{"compound": "aluminum nitride", "space_group": "No. 186", "system": "ordered alloy with C substituting for 1 of 8 N atoms, wurtzite, neutral Al8N7C cell (Cm), pulled along [0001] with lateral and shear stresses relaxed to zero", "method": "r2SCAN meta-GGA", "remark": "the structure may change to another form before the highest stress; the cell distorts with no load, and only one orientation of that was followed", "distance between the Al-N neighbours that the load stretches most (at 18.4% tensile strain) [Å]": 2.412}